## chalcopyrite ZnSiAs2 (space group I-42d), electrons
r2SCAN + SOC results
Seebeck coefficient at 900 K (doping 1e+18 per cm³): -677 μV/K
Seebeck coefficient at 900 K (doping 1e+19 per cm³): -480 μV/K
Seebeck coefficient at 900 K (doping 1e+20 per cm³): -289 μV/K
Seebeck coefficient at 900 K (doping 1e+21 per cm³): -131 μV/K